Simulation summary

r2SCAN run on Zr5NbC6 (C2/m), (010) surface, 9.8 Å film finished: ⟨dNN⟩ = 2.191 angstrom, distance between the top and bottom atomic planes of the slab = 7.992 angstrom, shortest nearest-neighbor distance = 2.092 angstrom
HSE06 run on ordered Mg0.8Zn0.2Se (R3m), (11-20) surface, 6.2 Å thick film finished: ⟨dNN⟩ = 2.485 angstrom, distance between the top and bottom atomic planes of the slab = 4.439 angstrom, shortest nearest-neighbor distance = 2.384 angstrom
r2SCAN run on Pd4Au5 (I4/mmm), (100) surface, 4.3 Å thick film finished: ⟨dNN⟩ = 2.749 angstrom, distance between the top and bottom atomic planes of the slab = 2.898 angstrom, shortest nearest-neighbor distance = 2.677 angstrom
PBEsol run on CoPd (R-3m), (0001) surface, 8.4 Å film finished: ⟨dNN⟩ = 2.498 angstrom, distance between the top and bottom atomic planes of the slab = 6.068 angstrom, shortest nearest-neighbor distance = 2.395 angstrom
r2SCAN run on Ta4CoSi (P4/mcc), (101) surface, 3.9 Å thick film finished: ⟨dNN⟩ = 2.503 angstrom, distance between the top and bottom atomic planes of the slab = 2.878 angstrom, shortest nearest-neighbor distance = 2.291 angstrom
r2SCAN run on MgV2O6 (C2/c), (001) surface, 8.1 Å film finished: ⟨dNN⟩ = 1.701 angstrom, distance between the top and bottom atomic planes of the slab = 8.322 angstrom, shortest nearest-neighbor distance = 1.576 angstrom
HSE06 run on MgZn2S3 (Imm2), (010) surface, 11.6 Å thick film finished: ⟨dNN⟩ = 2.323 angstrom, distance between the top and bottom atomic planes of the slab = 10.03 angstrom, shortest nearest-neighbor distance = 2.269 angstrom
HSE06 run on AlSiCN (P3m1), (11-20) surface, 9.3 Å thick film finished: ⟨dNN⟩ = 1.796 angstrom, distance between the top and bottom atomic planes of the slab = 7.767 angstrom, shortest nearest-neighbor distance = 1.671 angstrom
PBEsol run on La3Zn2Al, (110) film, about 13 Å thick, with In for the outermost Al finished: ⟨dNN⟩ = 3.133 angstrom, vertical height h between the lowest and highest atoms = 10.44 angstrom, nearest-neighbour separation between a substitutional atom and the host film = 3.277 angstrom
r2SCAN run on SrNi2P2 (I4/mmm), (100) surface, 7.8 Å film finished: ⟨dNN⟩ = 2.376 angstrom, distance between the top and bottom atomic planes of the slab = 5.669 angstrom, shortest nearest-neighbor distance = 2.142 angstrom
HSE06+D3 run on In2Te5 (C2/m), 2D sheet, 3 ML finished: ⟨dNN⟩ = 2.803 angstrom, vertical height h between the lowest and highest atoms = 17.80 angstrom, average interlayer spacing = 6.882 angstrom
HSE06 run on ordered InSe0.5S0.5 (Pmn21), (110) surface, 7.6 Å thick film finished: ⟨dNN⟩ = 2.538 angstrom, distance between the top and bottom atomic planes of the slab = 6.831 angstrom, shortest nearest-neighbor distance = 2.459 angstrom
PBEsol run on matlockite-type BaFI (P4/nmm), (100) surface, 6.9 Å thick film finished: ⟨dNN⟩ = 2.888 angstrom, distance between the top and bottom atomic planes of the slab = 4.952 angstrom, shortest nearest-neighbor distance = 2.533 angstrom
r2SCAN run on Ca3La2 (R-3m), (11-20) surface, 3.7 Å film finished: ⟨dNN⟩ = 3.524 angstrom, distance between the top and bottom atomic planes of the slab = 2.191 angstrom, shortest nearest-neighbor distance = 3.187 angstrom
PBEsol run on TlHgCl3 (Pnma), (010) surface, 4.3 Å film finished: ⟨dNN⟩ = 2.575 angstrom, distance between the top and bottom atomic planes of the slab = 3.157 angstrom, shortest nearest-neighbor distance = 2.432 angstrom
r2SCAN run on fluorite PaO2, (311) surface, 8.1 Å thick film finished: ⟨dNN⟩ = 2.213 angstrom, distance between the top and bottom atomic planes of the slab = 6.961 angstrom, shortest nearest-neighbor distance = 2.065 angstrom
PBEsol run on Mn2AuN (R-3m), (11-20) surface, 5.7 Å film finished: ⟨dNN⟩ = 2.069 angstrom, distance between the top and bottom atomic planes of the slab = 4.331 angstrom, shortest nearest-neighbor distance = 1.848 angstrom
r2SCAN run on Y4Zn3Sn (R-3m), (10-10) surface, 5.8 Å thick film finished: ⟨dNN⟩ = 2.970 angstrom, distance between the top and bottom atomic planes of the slab = 4.471 angstrom, shortest nearest-neighbor distance = 2.873 angstrom
r2SCAN run on Ir3Se2Te4 (C2/m), (100) surface, 9.7 Å thick film finished: ⟨dNN⟩ = 2.542 angstrom, distance between the top and bottom atomic planes of the slab = 8.368 angstrom, shortest nearest-neighbor distance = 2.504 angstrom
PBEsol run on ScAu8Ga2 (C2/m), (001) surface, 13.0 Å film finished: ⟨dNN⟩ = 2.722 angstrom, distance between the top and bottom atomic planes of the slab = 11.77 angstrom, shortest nearest-neighbor distance = 2.672 angstrom
r2SCAN run on In3NP2 (Imm2), (100) surface, 7.9 Å thick film finished: ⟨dNN⟩ = 2.257 angstrom, distance between the top and bottom atomic planes of the slab = 6.713 angstrom, shortest nearest-neighbor distance = 2.071 angstrom
r2SCAN run on La6GaSb2 (P-62m), (10-10) surface, 7.4 Å thick film finished: ⟨dNN⟩ = 3.151 angstrom, distance between the top and bottom atomic planes of the slab = 5.991 angstrom, shortest nearest-neighbor distance = 3.077 angstrom
PBEsol run on Hf3TaMn4 (P4/mmm), (110) surface, 6.6 Å thick film finished: ⟨dNN⟩ = 2.607 angstrom, distance between the top and bottom atomic planes of the slab = 4.572 angstrom, shortest nearest-neighbor distance = 2.502 angstrom
PBEsol run on BaPt4Al4, (101)-cut slab, ca. 8 Å thick, in the ordered crystal's own setting, outermost Al sites occupied by In finished: ⟨dNN⟩ = 2.542 angstrom, vertical height h between the lowest and highest atoms = 7.861 angstrom, nearest-neighbour separation between a substitutional atom and the host film = 2.671 angstrom